r2SCAN molecular dynamics run on slab of Si(100)-(2×1) with the dimer atoms capped by one OH each along one side of the row and one H each along the other, and 3.4 OH per nm² subsequently exchanged for Cl, recoil ejection of Cl from the surface, PKA: outermost Cl with 1 Cl–Si bond to the surface, E_PKA = 5.035 eV, direction: outward normal, cell: 1.18 nm², temperature: 0 K, one trajectory finished: maximum restoring force F_max on Cl = 2.64 eV/Å, vertical distance risen by Cl at the point of strongest force = 0.60 Å, polar ejection angle θ as the Cl clears the surface = 20 deg, tangential kinetic energy of the chlorine atom as it breaks free of the surface = 0.06 eV, slab KE as Cl clears the surface = 0.35 eV, greatest atomic displacement in the substrate at the instant the recoiling Cl escapes = 0.26 Å